Computed values

| crystal | space group | system | method | result |
|---|---|---|---|---|
| BN | #187 | under uniaxial strain of +1% in the [1-100] direction | rev-vdW-DF2 | E_strained − E_unstrained 2.232 meV atom⁻¹; uniaxial stress (tension positive) 8.293 GPa |
| GaNbO4 | #65 | - | PBEsol | electron band mass 0.60 mₑ |
| FeGe2F6 | #2 | (001) biaxial strain, ε = -2% | vdW-DF-C09 | largest local spin magnetic moment μ_spin 3.646 μB |
| WTeO6 | #123 | - | PET-OMAD-S (machine-learned potential) | Debye temperature from elastic constants 597.0 K |